First-principles data

According to PBEsol ΔSCF on r2SCAN+rVV10 geometries, a surface Hf atom (bonded to 5 O and N, and to O of the adsorbate; 1.3 Å below the adsorbate-free surface's top heavy atom) beside intact adsorbed acetic acid on aminated monoclinic HfO2(001), with 3.8 bridging NH2 and 3.8 bridging OH per nm² (coverage 0.95 per nm²) (remark: its lab check passed, but had no case like this; the surface is metastable, as it has a lower form; at best metastable, as a reacted form is lower; a bond of the surface opens; less sure for a transition metal in a compound) has a Hf 4f7/2 chemical shift referenced to the substrate's own Hf 4f7/2 line of -0.08 eV.